Calculated properties

Formula & Symmetry & Case & Method & Conduction-band effective mass [mₑ] \\
\hline
Pt3 Si3 Ti2 Zr1 & P3m1, no. 156 & under biaxial strain of +2% in the (0001) plane & HLE16 & 0.49 \\
In2 S2 Se3 & Cm, no. 8 & - & r2SCAN+D3(BJ) & 0.25 \\
Ag3 As2 O8 Sc1 & C2/m, no. 12 & under biaxial strain of +0.8% in the (100) plane & HSE06 hybrid DFT & 0.39 \\
C$_2$H$_8$N$_2$ & P2$_1$/c, no. 14 & - & rVV10 & 0.62 \\